Calculated properties

At the SCAN level, ZrMoSn2S8 in C2/m shows a calculated band gap of 0.00 eV.
At the r2SCAN level, In5PAs4 in Imm2 shows an average volume per atom of 27.9 Å^3/atom.
At the HSE06 level, FeSi-type RuSi (+1.5% biaxial strain in the (111) plane, other dimensions held) shows a mean nearest-neighbour distance of 2.375 Å, a shortest bond length from Si to its first coordination sphere of 2.359 Å and a maximum first-shell Si–neighbour separation r_max of 2.961 Å.
At the optPBE-vdW level, the U-Ir compound UIr2 in Fd-3m, #227 (remark: doubtful: it includes the strain energy of another functional's geometry) shows a heat of formation of -0.58 eV per atom.
At the LDA level, ordered Cd0.5Hg0.25Zn0.25S in Pm, #6 (+3% biaxial strain in the (001) plane) shows an average volume per atom of 23.6 Å^3/atom.
At the PBEsol level, TlCuO2 in P63/mmc (remark: doubtful: the average over energy may be far from the value at the Fermi level itself, and can even change the other way) shows a N(E) within ~0.2 eV of E_F of 0.685 states/eV per atom.
At the r2SCAN level, zirconium titanium vanadium nitride (ZrTiVN3) in P3m1, #156 (-3% biaxial strain in the (11-20) plane) shows a N(E) within ~0.2 eV of E_F of 0.514 states/eV per atom, an energy relative to the unstrained structure of 32.88 meV/atom and an avg. in-plane stress (+ = tension) of -17.51 GPa.
According to PBEsol+DMFT, the Fe-Ru-Pd compound Fe5RuPd4 in Cmmm, #65 (-1% biaxial strain in the (100) plane) has a largest long-lived d-shell local moment in the paramagnetic state of 2.653 Bohr magnetons and a max. instantaneous d moment of 2.837 Bohr magnetons.